DFT results

| crystal | space group | functional | result |
|---|---|---|---|
| CuPd2F6 | C2/c | r2SCAN+U+rVV10 | highest spin moment in any atom-centred sphere 0.72 μB |
| W3Mo4Cr | P4/mmm | r2SCAN meta-GGA | DOS at the Fermi level 0.53 per eV per atom |
| Ni2CuAl | I4/mmm | r2SCAN meta-GGA | DOS at the Fermi level 0.29 per eV per atom |
| Ni3RhGe4 | Pm | r2SCAN meta-GGA | real permittivity ε′ at 633 nm 4.9; dielectric loss factor ε″ at 633 nm wavelength 21 |